Computed values

Pt<sub>3</sub>MgSr<sub>2</sub>Sb<sub>4</sub> (P-4m2); DFT (r2SCAN); unscreened plasma frequency: 3.73 eV; square root of the mean-square Fermi velocity: 6.93 ×10⁵ m/s; λ × ρ<sub>0</sub>: 25.3 ×10⁻¹⁶ Ω m²; lowest free-carrier plasma energy: 2.65 eV; ħω_p (max): 4.17 eV; best-axis ρλ: 20.6 ×10⁻¹⁶ Ω m²
PdIrMg<sub>6</sub>Sr<sub>2</sub> (Fm-3m); DFT (r2SCAN); formation enthalpy: -0.27 eV atom⁻¹
KTlPu2Br8 (P2/m); r2SCAN+rVV10 shifted to the HSE06 gap; static refractive index n(0): 1.79; ε<sub>inf</sub>: 3.20; optical constant n at 589 nm: 1.82; Δn (long-wavelength limit): 0.099; optical birefringence at 589 nm: 0.110; V<sub>d</sub>: 32
AlCuAu<sub>2</sub> (Fm-3m); DFT (r2SCAN); DOS(E<sub>F</sub>): 0.25 per eV per atom